Simulation summary

At the r²SCAN level, CaGaSn in P63/mmc, #194 shows a bulk modulus B0 of 47 GPa.
At the r²SCAN level, Co2NiAl4 in R-3m, #166 shows a Fermi-level density of states of 0.38 per eV per atom.
At the r²SCAN level, TmIrSn in P-62m, #189 shows a reflectance trough wavelength of 630 nm and a reflectance at the local minimum of the reflection spectrum of 38 %.
At the r²SCAN level, YPd6Si4 in P-6m2, #187 shows a Fermi-level density of states of 0.37 per eV per atom.
According to r²SCAN, Sc4Ru5Al in P4/mmm, #123 has an average Bader volume of Sc of 9.9 Å^3, an average Bader volume of Ru of 22.2 Å^3 and an average Bader volume of Al of 6.4 Å^3.
According to r²SCAN, LaCrSe3 in Pnma has a magnetic moment of 0.00 μ_B/atom.
According to r2SCAN+rVV10, La2SnSe in Cmcm, #63 has an imaginary part of the interband dielectric function at 0.5 eV of 40, an imaginary part of the interband dielectric function at 0.75 eV of 26, an imaginary part of the interband dielectric function at 1 eV of 23, an imaginary part of the interband dielectric function at 1.25 eV of 13, an imaginary part of the interband dielectric function at 1.5 eV of 11 and an imaginary part of the interband dielectric function at 2 eV of 9.2.
At the r2SCAN+U level, CuNiPtO4 in Imma, #74 shows a formation enthalpy of -0.88 eV per atom.
At the r²SCAN level, Ni2Zn3 in P4/mmm, #123 shows an average QTAIM charge of Ni of -0.24 e and an average QTAIM charge of Zn of 0.16 e.
At the r2SCAN+U+rVV10 level, Mn(BF4)2 in C2/m, #12 (remark: elastically unstable) shows a C46 of -12.1 GPa.
According to r²SCAN, LaMnC2 in Amm2, #38 has an imaginary part of the interband dielectric function at 0.5 eV of 0.57, an imaginary part of the interband dielectric function at 0.75 eV of 3.8, an imaginary part of the interband dielectric function at 1 eV of 7.4, an imaginary part of the interband dielectric function at 1.25 eV of 8.5, an imaginary part of the interband dielectric function at 1.5 eV of 10 and an imaginary part of the interband dielectric function at 2 eV of 18.
At the r²SCAN level, Sc6IrAg5 in Immm, #71 shows a ρλ product along the least favorable axis of 17.3 ×10⁻¹⁶ Ω m².